{"compound": "CaMg₂Se₃", "space_group": "Immm", "method": "PET-MAD-S 1.6 (machine-learned potential)", "V/N [Å³/atom]": 22.5}
{"compound": "wurtzite BeTe", "space_group": "P63mc", "method": "GFN1-xTB (tight binding)", "V/N [Å³/atom]": 21.4}